Ti₄CdSiC₂ (P-6m2) (fixed Ti₄InSiC₂ cell) was studied in PBEsol, where its single-crystal elastic constant C33 equals 277.9 GPa, its single-crystal elastic constant C44 equals 81.80 GPa, its Poisson's ratio (Voigt–Reuss–Hill average) equals 0.234, its polycrystalline longitudinal sound velocity equals 7.097 km/s, its transverse elastic wave velocity in the polycrystal equals 4.183 km/s and its elastic Debye temperature θD equals 577.8 K.